First-principles data

PBEsol+SOC run on LiCdBO3 (P-6), neutral Cd vacancy, 36-atom cell (remark: doubtful: the moment doesn't fit the electron count, so bands are partly filled on this k-mesh) finished: total spin moment m_s of the cell = 1.751 μ_B, largest on-site spin moment = 0.394 μ_B, highest atom-resolved orbital moment m_L in absolute value = 0.003 μ_B
OFR2 run on Sc2ZnAl (P4/mmm), Y substituting for Sc, 6.25% Y finished: electronic density of states near the Fermi level (within about 0.4 eV) = 0.606 states/eV per atom
DFT (LDA) run on Co4Cu, (110) surface slab, ~12 Å thick ({210} of the parent cubic lattice), outermost Co replaced by Pt finished: magnetization M = 1.1 μB/atom
DFT-r2SCAN run on Co2AgAl4 (R3m), (11-20) surface, 5.6 Å film finished: theoretical band gap = 0.0 eV